First-principles data

Task: estimate the rev-vdW-DF2//r2SCAN+rVV10 result for HCOOH on Si0.5Ge0.5(100) whose Si–Ge dimers carry OH on Si and H on Ge, alternating sides along the row (associative (non-dissociative) adsorption at 0.82 nm⁻²) (remark: not checked against measurements; one random arrangement of the alloy).
Answer: adsorption energy (negative if bound) -0.78 eV

Q: What does ωB97M-V/SMD//B3LYP-D4 give for the transition state in the aqueous oxidation of the Ge-Ge bond of GeH2(GeH3)-GeH3 (a cluster model of germanium) by H2O2 (4 further explicit waters, etchant at 1 mol/L, one-step oxidation; at this point: 2 Ge-O bonds form, Ge-Ge breaks and O-O breaks)?
A: The Ge-Ge Wiberg bond order (bond to the leaving group) is 0.78, the intrinsic atomic orbital charge on the central Ge is 0.22 e, the intrinsic atomic orbital charge on the leaving Ge is 0.35 e and the Ge-O Wiberg bond order (forming bond) is 0.22.

Task: estimate the r2SCAN on HSE06 geometries result for an Ir substitutional on Ga (Ir_Ga) in zincblende gallium(III) arsenide (F-43m) (charge +1, spin 1/2, about C3v symmetry, nucleus: Ga with 4 As at 2.45 to 2.46 Å, 7.02 Å from the atom with the most spin, mean of 3 alike) (remark: sensitive to the k-mesh).
Answer: net spin on the atom (in its Voronoi cell) 0.004 electrons

Task: estimate the harmonic transition-state theory on RPBE//rev-vdW-DF2 result for CH3NH(ads) → CH3(ads) + NH(ads) on Mo/Si-terminated t-MoSi2(110).
Answer: log10 of the forward rate constant in s⁻¹ (200 °C) -3.7, log10 of the forward rate constant in s⁻¹ (300 °C) -0.7, log10 of the forward rate constant in s⁻¹ (400 °C) 1.4 and log10 of the backward rate constant in s⁻¹ (300 °C, per site at unit coverages) -5.1

Q: What does r2SCAN ΔSCF give for a pair made of a P substitutional on Si and Si on the Hf site (P_Si–Si_Hf) in hafnon (hafnium orthosilicate) (charge +1, atom: O with 1 P at 1.51 Å and 1 Hf at 2.10 Å, 1.5 Å from the defect) (remark: such values missed their lab check)?
A: The core-level O 1s binding-energy shift (relative to the perfect crystal) is 0.67 eV, the initial-state part of the O 1s shift (relative to the perfect crystal) is 0.43 eV and the final-state (screening) part of the O 1s shift (relative to the perfect crystal) is 0.24 eV.

Q: What does HSE06 on r2SCAN geometries give for a Ga atom (bonded to 4 O; 3.25 Å from the defect) at an O vacancy (charge +2; the missing O was bonded to 2 In and 1 Ga; nearest metals Ga at 2.0 Å, In at 2.4 Å, In at 2.4 Å, Zn at 3.1 Å and Ga at 3.3 Å) in amorphous In-Ga-Zn oxide (In:Ga:Zn = 2:1:2) (remark: such values missed their lab check; a learned potential made the glass)?
A: The quadrupole coupling C_Q of ⁷¹Ga is 15.0 MHz.

Q: What does RPBE//r2SCAN+rVV10 give for the reaction Pb (adatom) + Si (top layer) → Pb (top layer) + Si (adatom) (an adatom's exchange into the top layer) on adsorbate-free Si(001)-(2×1) strained biaxially by +1.5% in the surface plane (2.44 nm² supercell) (remark: not checked against measurements; a bare dimer is flat rather than buckled in some state; a structure isn't fully relaxed; its electronic state is in doubt; on this stretched face a flat dimer may be lower)?
A: The activation barrier is 1.78 eV and the reverse barrier is 1.20 eV.

Q: What does r2SCAN+rVV10 give for an isolated Al adatom on Au(111) under 3% biaxial tensile strain (remark: this method missed its lab check on metal adatoms; one such structure, met by chance)?
A: The adsorption energy from the free atom, once it has entered or rearranged the surface is -4.193 eV.

Task: estimate the RPBE ΔSCF on r2SCAN+rVV10 geometries result for a C atom (bonded to 3 H and O; one of 3 alike) of intact adsorbed SiMe(OMe)3 on clean (111) surface of copper (adsorption density 1.14 nm⁻²) (remark: its lab check passed, but had no case like this).
Answer: core-level C 1s binding energy (from the Fermi level, calibrated to one measured line) 286.66 eV

Q: What does r²SCAN give for an O atom (bonded to 1 In and 2 Ga at 1.85 to 2.16 Å) in amorphous In-Ga-Zn oxide (In:Ga:Zn = 1:4:1) (defect-free, quenched sample 8) (remark: such values missed their lab check; a learned potential made the glass)?
A: The quadrupole coupling C_Q of ¹⁷O is 5.40 MHz and the field-gradient asymmetry η is 0.49.

Q: What does r2SCAN+rVV10 give for one Xe atom in amorphous SiBCN containing 8 atomic percent hydrogen (modeled as Si28B24N54C8H10) (at one cell's bottleneck, in a ring of 5 Si, 2 B, 2 C and 5 N atoms, centred 1.78 Å from the nearest atom of the undisturbed glass, closest contact Xe to B 2.46 Å, at the transition state) (remark: the glass is a bond-switching model)?
A: The Bader charge of Xe is 0.09 e, the largest displacement of an atom of the glass is 1.09 Å and the strain energy of the glass is 1.21 eV.

Task: estimate the ωB97M-V/SMD//B3LYP-D4 with 12 explicit outer waters result for aqueous-phase [Ga(C8H4O4)(H2O)4]+ (octahedral, singlet, ligand bound by 2 carboxyl O; ligand, in any protonation state: phthalate).
Answer: total intrinsic atomic orbital charge on the outer waters 0.43 e

Q: What does HSE06 on r2SCAN geometries give for an O atom (bonded to 1 Ga and 2 Zn; 2.92 Å from the defect) at an O vacancy holding one H (charge +1; as H on metal; the missing O was bonded to 3 In and 1 Ga; nearest metals Ga at 1.7 Å, In at 2.4 Å, In at 2.4 Å, In at 2.8 Å and Zn at 3.5 Å) in a-In–Ga–Zn–O with cation ratio In:Ga:Zn = 5:1:6 (remark: such values missed their lab check; a learned potential made the glass)?
A: The quadrupole coupling C_Q of ¹⁷O is 5.48 MHz.

Q: What does r2SCAN+rVV10 give for Ru(10-10) + 17.4 N/nm² (adsorbed on the bare surface) (0.92 nm² supercell) (remark: a rebuilt layer, which a real surface needn't reach; r2SCAN+rVV10's magnetism here may be an artefact)?
A: The mean Bader charge before the modification (surface Ru bonded to 1 N of the added atoms) is 0.00 e, the mean Bader charge after the modification (surface Ru bonded to 1 N of the added atoms) is 0.21 e, the mean length of the intact back bonds to Ru before the modification (surface Ru bonded to 1 N of the added atoms) is 2.654 Å and the mean length of the intact back bonds to Ru after the modification (surface Ru bonded to 1 N of the added atoms) is 2.713 Å.

Q: What does r²SCAN give for a pair made of a Mg substitutional on Hf and a Cu interstitial defect (Mg_Hf–Cu_i) in monoclinic hafnium dioxide (q = +1) (remark: such values missed their lab check, which had only other elements)?
A: The initial-state Hf 4f binding-energy shift from the perfect crystal (one atom 3.1 Å from the defect's centre) is 0.28 eV, the initial-state Hf 4f binding-energy shift from the perfect crystal (one atom 3.4 Å from the defect's centre) is 0.44 eV, the initial-state Hf 4f binding-energy shift from the perfect crystal (one atom 3.9 Å from the defect's centre) is 0.44 eV and the initial-state Hf 4f binding-energy shift from the perfect crystal (one atom 4.3 Å from the defect's centre) is -0.02 eV.

Task: estimate the ωB97M-V/C-PCM//B3LYP-D4 result for the aqueous cleavage of the Si-O bond of Si(OH)3-OSi(OH)3 (a cluster model of SiO2) by HF (4 further explicit waters, etchant at 1 mol/L, associative path) (remark: this method missed its lab check).
Answer: Gibbs energy barrier at 25 °C (largest rise from the reactants or any minimum reached first) 63.2 kJ/mol and log10 of the Eyring rate per bond in s⁻¹ (25 °C, 1 mol/L of etchant) 1.7